Within r2SCAN ΔSCF, a bismuth substitutional adjacent to a gallium substitutional in c-elemental silicon (charge 0, atom: Bi with 3 Si at 2.61 Å and 1 Ga at 2.67 Å, part of the defect) (remark: such values missed their lab check, which had only other elements; one k-point can split like atoms by about 0.3 eV; the frozen core may make Bi's shifts too large) is found to have a ΔEB(Bi 4f) relative to Bi_Si (q = +1) of -0.61 eV, an initial-state term of ΔEB(Bi 4f) (reference: Bi on the Si site, defect charge +1) of -0.62 eV and a final-state contribution to the Bi 4f core-level shift relative to Bi on the Si site in charge state +1 of 0.01 eV.
A bismuth-for-zirconium substitution in monoclinic zirconium(IV) oxide [P2_1/c] (charge +1, atom: Bi with 7 O at 2.08 to 2.33 Å, part of the defect) was studied in HSE06 ΔSCF on r2SCAN geometries (remark: such values missed their lab check, which had only other elements; the frozen core may make Bi's shifts too large), where its ΔEB(Bi 4f) relative to Bi_Zr (q = -1) equals 1.53 eV.